We ran GGA-PBE on BaCaLuAsO₆ in P4₂/mmc (+2% equibiaxial strain in (001)) and found that its lattice constant a is 5.824 Å, its lattice constant c is 7.961 Å, its density is 6.434 g/cm³, its mean distance to the nearest neighbour is 2.104 Å, its shortest distance from As to its first shell of neighbours is 1.844 Å and its longest distance from As to its first shell of neighbours is 1.909 Å.
We ran GGA-PBEsol on In2GaAl2As5 in R3m (-1% biaxial strain in the (11-20) plane) and found that its lattice constant a is 4.106 Å, its lattice constant c is 50.11 Å, its density is 4.915 g/cm³, its mean distance to the nearest neighbour is 2.472 Å, its shortest distance from Ga to its first shell of neighbours is 2.428 Å and its longest distance from Ga to its first shell of neighbours is 2.502 Å.